Calculated properties

According to transition-state theory on rev-vdW-DF2//r2SCAN+rVV10, the etch step (*Ge)GeHCl2 → *GeCl + GeHCl(g) (GeHCl leaving) on Ge(111) with a single hydrogen atom chemisorbed on each first-layer germanium atom (in-plane cell area of 1.25 nm²) (remark: r2SCAN+rVV10 missed its lab check on barriers; a lower path may exist; the products lie above the transition state; the saddle may be that of another motion) has a base-10 logarithm of the rate constant k (s⁻¹) for crossing the activation barrier at 25 °C of -4.8, a base-10 logarithm of the rate constant k (s⁻¹) for crossing the activation barrier at 250 °C of 3.2 and a base-10 logarithm of the rate constant k (s⁻¹) for crossing the activation barrier at 600 °C of 7.5.
According to transition-state theory on r2SCAN+rVV10, the reaction O-H* + BCl3 → O-BCl2* + HCl (first ligand exchange) on chlorinated α-Al₂O₃(0001) (terminal Cl density 5.1 nm⁻², bridging OH density 5.1 nm⁻²) (simulation cell of area 1.37 nm²) (remark: this method missed its lab check on barriers) has a base-10 logarithm of the forward reaction rate constant (s⁻¹) from the adsorbed complex at 300 °C of -2.2 and a base-10 logarithm of the forward reaction rate constant (s⁻¹) from the adsorbed complex at 400 °C of 0.1.
According to transition-state theory on rev-vdW-DF2//r2SCAN+rVV10, the reaction O-SiI3* + NH3 → O-SiI2(NH2)* + HI (co-reactant's ligand exchange; following O-H* + SiI4 → O-SiI3* + HI; the grafted Si is bonded to one O of the surface) on α-cristobalite SiO₂(101) with a single-silanol density of 4.9 nm⁻² (simulation cell of area 1.63 nm²) (remark: r2SCAN+rVV10 missed its lab check on barriers) has a base-10 logarithm of the forward reaction rate constant (s⁻¹) from the adsorbed complex at 300 °C of 8.7 and a base-10 logarithm of the forward reaction rate constant (s⁻¹) from the adsorbed complex at 400 °C of 9.6.
At the transition-state theory on rev-vdW-DF2//r2SCAN+rVV10 level, the reaction PHC(CH3)3* → PH* + H* + CH2C(CH3)2(g) (β-hydride elimination; the group's β H atom goes to a surface Ge atom that is two bonds from its site) at the two atoms of one dimer (Ge-PHC(CH3)3 and Ge-H) on otherwise clean Si(001)-2×1, with its top layer of Ge (2.36 nm² cell) (remark: not checked against measurements) shows a log₁₀ of the first-order rate constant for barrier crossing at 400 °C, in s⁻¹ of -2.1, a log₁₀ of the first-order rate constant for barrier crossing at 600 °C, in s⁻¹ of 1.4, a log₁₀ of the first-order rate constant for barrier crossing at 800 °C, in s⁻¹ of 3.6 and a log₁₀ of the first-order rate constant for barrier crossing at 1000 °C, in s⁻¹ of 5.2.
According to transition-state theory on ωB97M-V//r2SCAN+rVV10, the reaction O-H* + SnBr4 → O-SnBr3* + HBr (first ligand exchange) on bixbyite-structure In₂O₃(111) surface hydroxylated with 3.4 bridge-bonded OH per nm² (surface supercell of 1.78 nm²) (remark: r2SCAN+rVV10 missed its lab check on barriers; a lower path may exist; the products lie above the transition state; the saddle may be that of another motion) has a log10 of the rate constant in s⁻¹ from an intermediate at 100 °C of -11.4, a log10 of the rate constant in s⁻¹ from an intermediate at 200 °C of -6.2, a log10 of the rate constant in s⁻¹ from an intermediate at 300 °C of -2.7 and a log10 of the rate constant in s⁻¹ from an intermediate at 400 °C of -0.3.
At the transition-state theory on RPBE//r2SCAN+rVV10 level, the etch step (*Si)Si(OH)3 + H2O(g) + H2O(g) → *SiH + H2O(g) + Si(OH)4(g) (H2O breaking the last Si-Si back bond, with a second H2O as the proton's relay; once the site has reacted with 2 H2O) on Si(110) with a single hydrogen atom chemisorbed on each first-layer silicon atom (in-plane cell area of 1.25 nm²) (remark: r2SCAN+rVV10 missed its lab check on barriers; a lower path may exist; in some methods the barrier is that of a needless saddle; the relay never takes the proton) shows a log10 k (k in s⁻¹, reaction from the adsorbed state, 25 °C) of -11.5, a log10 k (k in s⁻¹, reaction from the adsorbed state, 250 °C) of -1.4 and a log10 k (k in s⁻¹, reaction from the adsorbed state, 600 °C) of 4.0.
According to transition-state theory on HSE06-D3(BJ)//r2SCAN+rVV10 with a CCSD(T) cluster correction, the reaction N-Zr(C5H5)(NH2)2* + NH3 → N-Zr(NH2)3* + CpH (co-reactant's ligand exchange; following N-H* + ZrCp(NMe2)3 → N-Zr(C5H5)(NMe2)2* + HNMe2 and then N-Zr(C5H5)(NMe2)2* + NH3 → N-Zr(C5H5)(NH2)(NMe2)* + HNMe2 and then N-Zr(C5H5)(NH2)(NMe2)* + NH3 → N-Zr(C5H5)(NH2)2* + HNMe2; the grafted Zr is bonded to one NH of the surface) on (0001) surface of β-Si₃N₄ covered with NH₂ (6.0 nm⁻²) and NH (6.0 nm⁻²) (simulation cell of area 1.50 nm²) (remark: r2SCAN+rVV10 missed its lab check on barriers; a higher saddle may lie on the way) has a base-10 logarithm of the forward reaction rate constant (s⁻¹) from the adsorbed complex at 300 °C of -4.4 and a base-10 logarithm of the forward reaction rate constant (s⁻¹) from the adsorbed complex at 400 °C of -1.6.
At the transition-state theory on ωB97M-V//r2SCAN+rVV10 level, the reaction AsH2C(CH3)3(g) → AsHC(CH3)3* + H* (dissociative adsorption; AsHC(CH3)3 goes to the Al atom and H to the Sb atom) at two bonded surface atoms (bare Al and bare Sb) on clean AlSb(110) (1.61 nm² cell) (remark: r2SCAN+rVV10 missed its lab check on barriers) shows a log10 of the surface reaction rate constant in s⁻¹, starting from the adsorbed state, at 400 °C of 1.7, a log10 of the surface reaction rate constant in s⁻¹, starting from the adsorbed state, at 550 °C of 3.8 and a log10 of the surface reaction rate constant in s⁻¹, starting from the adsorbed state, at 700 °C of 5.2.